When diffusion of Co along the (10-12)[1-210] symmetric tilt GB in hcp Ru is calculated with PBEsol (remark: the same calculation in r2SCAN missed its lab check; may depend on the cell's width), the energy barrier for Co interstitial or interstitialcy migration along [10-1-1] is 2.88 eV.